Calculated properties

- α-aluminum oxide, C_{O}–F_{O} pair, most favourable atomic arrangement for each defect charge: r2SCAN meta-GGA (remark: the pair may not be bound; the supercell may bias an open shell's anisotropy; not checked against measurements) P_min (q = +2, E_F at VBM), lowest principal value of the elastic dipole tensor P_ij (P > 0 for expansion) 5.2 eV, P_2 (principal elastic dipole components ordered P_1 ≤ P_2 ≤ P_3, positive = expansive), q = +2, E_F = E_VBM 9.0 eV, largest eigenvalue of the defect force-dipole tensor at charge +2, with the Fermi level at the valence band edge (positive when the defect expands the lattice) 24.5 eV
- AlN (wurtzite), Y content 33.3% of cation sites, (0001) thin film, in-plane biaxial strain +1%, one Al32Y16N48 quasirandom supercell, homogeneous ferroelectric switching along the path through the planar h-BN-like configuration: r2SCAN meta-GGA spontaneous polarisation along c, taken as half the switched charge 100.1 μC/cm²
- reaction SiH3CH3* → SiH2CH3* + H* on Si-terminated IrSi(011) (axes b < a < c) precovered with 4.4 PF3 per nm², lateral cell area: 1.57 nm²: optB88-vdW//rev-vdW-DF2 (remark: the same calculation in rev-vdW-DF2 missed its lab check on clean surfaces' barriers; the clean surface's value is doubtful) E_TS(covered) − E_TS(clean), both relative to the gas phase 0.27 eV
- Zn in place of one Si atom 2.6 Å below the Si/Ti-terminated Ti5Si3(0001) surface: rev-vdW-DF2 Zn height above the topmost atoms of the clean surface -2.57 angstrom, off-centre displacement of the zinc atom 0.03 angstrom, d_min(Zn–Ti) 2.61 angstrom, d_min(Zn–Si) 2.96 angstrom, atoms-in-molecules (AIM) charge of zinc -1.24 e, maximal displacement magnitude among host atoms 0.07 angstrom
- gas-phase dissociation MnCp(CO)(PF3) → MnCp(PF3) + CO: B2GP-PLYP-D3(BJ)//ωB97X-D3(BJ) (remark: not checked against measurements; a ground state's spin is unsure; spin-contaminated) BDE at 0 K 1.83 eV
- monoclinic HfO2 (P21/c), Nb on Hf's site next to interstitial O, charge 0, spin 1/2, about C1 symmetry, nucleus: Hf with 8 O at 2.04 to 2.36 Å, 2.18 Å from the atom with the most spin: HSE06 hybrid DFT (remark: this charge is never the stable one; the isotropic part lacks core polarization) isotropic hyperfine coupling constant of ¹⁷⁷Hf -20.9 MHz, ¹⁷⁷Hf dipolar HFC A_dip (A∥ = A_iso + 2A_dip) -0.68 MHz
- cubic boron arsenide, C_{As}–C_{As} pair, charge 0, Cs symmetry, local vibrational mode: the 3rd highest of 12 found about its light atoms: HSE06 at r2SCAN's lattice (remark: the structure may be metastable in r2SCAN; further local modes may be missing) harmonic wavenumber for a supercell of 64 lattice sites with single-k-point sampling 912 cm-1
- Pd2Si (palladium silicide) (P-62m), Be_{Pd} center, lowest-energy inequivalent site, rich limits bounded by the elemental phases or spontaneous vacancy formation, competing compounds not considered: r2SCAN meta-GGA (remark: not checked against measurements) Be impurity formation energy in the Pd-rich limit, referenced to bulk Be 1.11 eV, Be impurity formation energy in the Si-rich limit, referenced to bulk Be 0.08 eV
- InP (indium(III) phosphide) (F-43m), substitutional Ge on the In site at the P-core 90° Shockley partial, Burgers vector 1/6⟨112⟩, line along ⟨110⟩, glide plane (111), core structure: glide set, with the double-period reconstruction, one defect per 16.7 Å of line: HSE06 on r2SCAN geometries (remark: the same calculation in r2SCAN missed its lab check in Si; includes the potential of a charged line, which depends on the cell) dislocation binding energy for a Fermi level 0.55 eV above the valence band maximum, positive if attractive 0.18 eV, dislocation binding energy for a Fermi level 1.35 eV above the valence band maximum, positive if attractive 0.70 eV
- zircon-type hafnium orthosilicate, Pd_{Si} center: r2SCAN with HSE06 band edges ZPL for capture of a valence-band hole (initial charge state -2) 3.84 eV, reorganization energy for hole capture by the q = -2 defect 0.98 eV, mean phonon energy ħω for hole capture at q = -2 66 meV, Huang–Rhys factor (lower bound) for hole capture in the -2 charge state 14.7, classical barrier for nonradiative hole capture in charge state -2 2.10 eV, FWHM at room temperature of the luminescence from hole capture by a centre of charge -2 0.65 eV
- bare GaN(10-10), ordered monolayer of the alcohol C8H18O (R-OH → RO* + H*, R = octyl, H* on a surface anion), 4.06 molecules per nm², 2 per cell: rev-vdW-DF2 (remark: this kind of calculation missed its lab check; such changes were mostly too negative) ΔΦ (vacuum level shift, no band bending) -0.33 eV
- amorphous In-Ga oxide (In:Ga = 1:2), In atom (bonded to 4 O at 2.02 to 2.10 Å), defect-free, quenched sample 7: r2SCAN with semicore states (remark: such values missed their lab check, which had only other elements; a learned potential made the glass) ¹¹⁵In C_Q -310 MHz
- Ga-Zn-O in the amorphous phase (Ga:Zn at. ratio 1:5), Ga atom (bonded to 4 O; 2.92 Å from the defect) at interstitial H (charge -1; as a hydroxyl; nearest metals Zn at 2.3 Å, Zn at 2.3 Å, Zn at 2.4 Å, Zn at 2.6 Å and Zn at 2.9 Å): LAK on r2SCAN geometries (remark: such values missed their lab check; a learned potential made the glass; it may ionize in a larger cell; metals trap two of the electrons, and in HSE06 such forms are almost never as stable as charge +1; includes a lasting rearrangement of the glass) ⁷¹Ga quadrupolar coupling constant C_Q 13.5 MHz
- alpha-SnO (P4/nmm), In on Sn's site next to a vacancy of O, charge +1, atom: In with 3 O at 2.28 to 2.41 Å, part of the defect: r2SCAN meta-GGA ground-state partial charge on indium from Bader analysis 0.76 e
- In-Ga-O in the amorphous phase (In:Ga at. ratio 2:1), O atom (bonded to 3 In and 1 Ga at 1.94 to 2.27 Å), quenched, defect-free, sample ID 3: r2SCAN with semicore states (remark: such values missed their lab check; a learned potential made the glass; the sign means little, as η is near 1) oxygen-17 quadrupolar coupling C_Q 2.00 MHz
- vacancy-compensated Tb-doped Pca2₁ Hf0.5Zr0.5O2, Tb on 6.25% of cation sites and vacancies on 1.56% of O sites, zero stress, single Hf15Zr15Tb2O63 SQS, homogeneous polarization switching via the tetragonal phase: HSE06 on r2SCAN+rVV10 geometries (remark: 4f levels left out) theoretical energy band gap (at the transition state) 5.3 eV